Computed values

Crystal  Symmetry  Theory  Result
LaZnFeSnO6  Pc  r2SCAN+U  field gradient Vzz (La) -12.5 ×10²¹ V/m²; field gradient's asymmetry (La) 0.95; quadrupole coupling size (La) 62.1 MHz; highest NQR line (La) 12.0 MHz; field gradient Vzz (Zn) 9.35 ×10²¹ V/m²; field gradient's asymmetry (Zn) 0.63
rhombohedral La6IO12  #148  r2SCAN  field gradient Vzz (La) -18.5 ×10²¹ V/m²; field gradient's asymmetry (La) 0.54; quadrupole coupling size (La) 92.4 MHz; highest NQR line (La) 19.2 MHz; field gradient Vzz (I) -1.21 ×10²¹ V/m²; field gradient's asymmetry (I) 0.00